| compound | case | functional | remark | result |
|---|---|---|---|---|
| OH-terminated α-cristobalite SiO2(101) with 4.9 single Si-OH groups per nm² | band of the rock of SiH2 bonded to I and O (mixed with the twist of SiH2 bonded to I and O; skeletal bend at SiH2 bonded to I and O; one mode per cell) at the reacting site after the step O-H* + SiH2I2 → O-SiH2I* + HI, in-plane cell area of 1.6 nm² | DFT (PBEsol) | not checked against measurements; the product may have lower forms; rough, from few k-points | infrared band strength per cell, summed over the two in-plane axes 18 km/mol |
| clean Si(001)-2×1 | band of the bend of SiH bonded to two Cl and Si (the higher in wavenumber of 2 such; one mode per cell) at the reacting site after the step SiH2Cl2(g) → SiHCl2* + H* (at the two atoms of one dimer (bare Si and bare Si)), 2.4 nm² cell | rev-vdW-DF2 | not checked against measurements; the product may have lower forms | integrated IR absorption intensity per cell, polarised along the surface normal 0.1 km/mol |